Calculated properties

compound & system & functional & remark & energy referenced to the wurtzite film [meV per formula unit] \\
\hline
layered hexagonal AlN alloyed with Zn and Zr (8.33% and 8.33% of the cation sublattice, respectively), flat layers imposed & in-plane lattice fixed to that of wurtzite (0001) at -3% biaxial strain, one Al$_{40}$Zn$_{4}$Zr$_{4}$N$_{48}$ special quasirandom structure & HSE06 on r2SCAN+rVV10 geometries & not checked against measurements & 576.4 \\
layered hexagonal (held flat) GaN with Lu on 33.3% of the cation sites & clamped to the wurtzite phase's (0001) plane at +3% biaxial strain, one quasi-random Ga32Lu16N48 cell & LDA & not checked against measurements & 199.6 \\
layered hexagonal GaN alloyed with Zn and Hf (8.33% and 8.33% of the cation sublattice, respectively), flat layers imposed & in-plane lattice fixed to that of wurtzite (0001) at 0% biaxial strain, one Ga$_{40}$Zn$_{4}$Hf$_{4}$N$_{48}$ special quasirandom structure & r2SCAN+rVV10 & not checked against measurements & 451.1 \\
layered hexagonal AlN alloyed with Ca and Zr (16.7% and 16.7% of the cation sublattice, respectively), flat layers imposed & in-plane lattice fixed to that of wurtzite (0001) at +3% biaxial strain, one Al$_{32}$Ca$_{8}$Zr$_{8}$N$_{48}$ special quasirandom structure & r2SCAN & not checked against measurements & 160.9 \\
layered hexagonal (held flat) GaN with In on 8.33% of the cation sites & clamped to the wurtzite phase's (0001) plane at +2% biaxial strain, one quasi-random Ga44In4N48 cell & LDA & not checked against measurements & 471.0 \\
layered hexagonal (held flat) AlN with Hf on 6.25% of the cation sites and compensating vacancies on 2.08% of the cation sites & clamped to the wurtzite phase's (0001) plane at -3% biaxial strain, one quasi-random Al44Hf3N48 cell & PBEsol & not checked against measurements & 541.6 \\
h-BN-like AlN with 6.25% Zr and 2.08% compensating vacancies on the cation sublattice, constrained to be planar & in-plane lattice fixed to that of wurtzite (0001) at -2% biaxial strain, one Al$_{44}$Zr$_{3}$N$_{48}$ special quasirandom structure & r2SCAN & not checked against measurements & 474.7 \\
layered hexagonal GaN alloyed with Ca and Ti (8.33% and 8.33% of the cation sublattice, respectively), flat layers imposed & in-plane lattice fixed to that of wurtzite (0001) at +2% biaxial strain, one Ga$_{40}$Ca$_{4}$Ti$_{4}$N$_{48}$ special quasirandom structure & HSE06 on r2SCAN+rVV10 geometries & not checked against measurements & 371.5 \\
layered hexagonal AlN alloyed with Mg and Zr (16.7% and 16.7% of the cation sublattice, respectively), flat layers imposed & in-plane lattice fixed to that of wurtzite (0001) at +3% biaxial strain, one Al$_{32}$Mg$_{8}$Zr$_{8}$N$_{48}$ special quasirandom structure & LDA & not checked against measurements & 56.3 \\